{"formula": "gaseous AlMe2(OCH2CF3)", "case": "name: dimethyl(2,2,2-trifluoroethoxo)aluminium", "xc": "G0W0@ωB97X-D3(BJ)//ωB97X-D3(BJ)", "remark": "not checked against measurements", "vertical ionization energy from occupied level 14 (counted from the HOMO, degenerate levels as one) [eV]": 20.3, "vertical ionization energy from occupied level 15 (counted from the HOMO, degenerate levels as one) [eV]": 22.1, "vertical ionization energy from occupied level 16 (counted from the HOMO, degenerate levels as one) [eV]": 22.3, "vertical ionization energy from occupied level 17 (counted from the HOMO, degenerate levels as one) [eV]": 24.8, "vertical ionization energy from occupied level 18 (counted from the HOMO, degenerate levels as one) [eV]": 31.2, "vertical ionization energy from occupied level 19 (counted from the HOMO, degenerate levels as one) [eV]": 38.3}
{"formula": "gaseous GaMe2(O2CH)", "case": "name: (formato)dimethylgallium", "xc": "G0W0@ωB97X-D3(BJ)//ωB97X-D3(BJ)", "remark": "not checked against measurements", "vertical ionization energy from occupied level 14 (counted from the HOMO, degenerate levels as one) [eV]": 33.9}